DFT results

With r²SCAN, we obtain for an O atom (bonded to 1 Ga and 3 Zn; 3.39 Å from the defect) at interstitial H (charge -1; as H on metal; nearest metals Zn at 1.7 Å, In at 1.9 Å, Zn at 2.7 Å, In at 2.9 Å and Ga at 3.3 Å) in amorphous InGaZnO4 (remark: not checked against measurements; a learned potential made the glass; usually not the lowest form at this charge; includes a lasting rearrangement of the glass; without the cell's charged background, about 0.2 eV higher per unit of positive charge; with the core hole its sign may differ) an initial-state O 1s binding-energy shift (relative to its element's mean in the defect-free film) of 0.20 eV and an initial-state O 1s binding-energy shift (relative to the same atom without the defect) of -0.25 eV.